DFT results

MACE-MPA-0+D3(BJ) (machine-learned potential) predicts that a 2D form of ordered Sb<sub>2</sub>S<sub>1.5</sub>Te<sub>1.5</sub> in Cm, #8 (1L) has a cleaving energy of 0.44 J/m². PBE+D3(BJ) predicts that a 2D form of tetradymite-type Sb<sub>2</sub>SeTe<sub>2</sub> in R-3m, #166 (1L) has a ΔH<sub>f</sub> of -0.11 eV atom⁻¹. PET-OMat-S (machine-learned potential) gives the (10-10) face of Ta<sub>2</sub>NbN<sub>3</sub> in P-62c, #190 (9.0 Å thick film) a γ<sub>surf</sub> of 2.69 J/m². PBE gives TiHfCN in R3m, #160 a cell length a of 3.155 angstrom and a c lattice constant of 15.39 angstrom. PBEsol gives the (110) face of Ti<sub>2</sub>PdZn in P4/mmm, #123 (9.0 Å thick film) a computed bandgap of 0.00 eV. PBE predicts that the (11-20) face of AgIn in P-6m2, #187 (9.5 Å thick film) has a work function φ of 3.99 eV. r²SCAN gives P substituting for C (next to 1 Si and 3 Ti) in TiSiC2 in R3m (1 in 14) a ΔE<sub>sub</sub> of 1.16 eV. PBEsol predicts that Si<sub>2</sub>CGe in P3m1, #156 has a cell length a of 3.411 angstrom and a c lattice constant of 5.976 angstrom. PET-OMat-S (machine-learned potential) predicts that neutral v_As in Cs2NaAsO4 in P21/m (32-atom supercell, elemental reference states) has a formation enthalpy of 11.96 eV. PBE predicts that the (100) surface of CoCu in C2/m (8.2 Å film) has a density of states within about 0.2 eV of the Fermi energy of 0.880 states/eV per atom, a DOS spin polarization near E<sub>F</sub> of -61.49 % and a largest atomic spin magnetic moment of 1.721 μ_B. r²SCAN predicts that 3C-SiC in F-43m has a maximum phonon frequency at Γ (simulation cell) of 832.9 cm⁻¹. rev-vdW-DF2 predicts that Cl substituting for Se in MoSeTe in P-6m2, #187 (substituted fraction x = 1/8) has a cell length a of 3.424 angstrom, a c lattice constant of 13.48 angstrom, an average bond length at the dopant site (3 nearest neighbors) of 2.544 angstrom and a ΔV<sub>atom</sub>/V<sub>atom</sub> of 0.061 %. PBEsol predicts that the (110) face of TiCo in Pm-3m, #221 (16.6 Å thick film) has a work function φ of 4.17 eV. SevenNet-l3i5 (machine-learned potential) gives In<sub>4</sub>Al<sub>2</sub>PAs<sub>5</sub> in Cm, #8 a shear modulus (VRH average) of 25.75 GPa, a Hill-averaged Young's modulus of 67.01 GPa, a maximum phonon frequency at Γ (simulation cell) of 372.2 cm⁻¹, a ν<sub>VRH</sub> of 0.301, an empirical-model Hv of 3.888 GPa and an aggregate compressional wave velocity V<sub>P</sub> of 4.386 km s⁻¹. SCAN predicts that the (001) face of Ta<sub>2</sub>Mo in Fmmm, #69 (13.6 Å thick film) (remark: doubtful: it includes the strain energy of another functional's geometry) has a γ<sub>surf</sub> of 2.61 J/m². PBE gives In4NP2As in R3m a ΔH<sub>f</sub> of -0.02 eV atom⁻¹. rVV10 predicts that ordered WNbSe<sub>0.5</sub>S<sub>1.5</sub>Te<sub>2</sub> in P3m1, #156 has a computed bandgap of 0.00 eV. r²SCAN+D3(BJ) gives a neutral Cl vacancy in CdCl2 in R-3m (48-atom cell, Cd-rich) a formation enthalpy of 1.82 eV. HSE06@PBE gives neutral antisite Si on the Ge sublattice (next to 3 Ge and 1 Si) in ordered Ge<sub>0.75</sub>Si<sub>0.25</sub> in R3m, #160 (simulation box of 28 atoms) a computed largest E<sub>g</sub> near the Fermi energy of 0.901 eV and a computed E<sub>gap</sub> (HOMO-LUMO) of 0.901 eV. rSCAN predicts that a 2D form of HfSeTe in P3m1, #156 (3 ML) has a work function φ of 4.89 eV. PBEsol predicts that Ba substituting for Cs in tetragonal CsO<sub>2</sub> (substituted fraction x = 1/8) (remark: doubtful) has a density of states within about 0.4 eV of the Fermi energy of 1.146 states/eV per atom. r²SCAN gives Al<sub>2</sub>Pd<sub>3</sub> in I4/mmm, #139 a density of states within about 0.4 eV of the Fermi energy of 0.323 states/eV per atom. PBEsol predicts that BaPtZnGa in R3m, #160 has a cell length a of 4.403 angstrom and a c lattice constant of 16.98 angstrom. PET-MAD-S 1.6 (machine-learned potential) predicts that Hf<sub>2</sub>TiWSi<sub>8</sub> in C222, #21 has a V/N of 14.8 Å3/atom.